CoIn2S4 (Fd-3m): theory against experiment

Density: measured: 4.62 g/cm³ (spinel, 298 K); 4.726 g/cm³ (spinel, X-ray density) | calculated: r²SCAN+rVV10 4.73 g/cm³